| crystal | space group | method | total magnetization from a noncollinear calculation [μB per formula unit] |
|---|---|---|---|
| Mn3B4 | Immm | r2SCAN, by a search for non-collinear orders | 7.04 |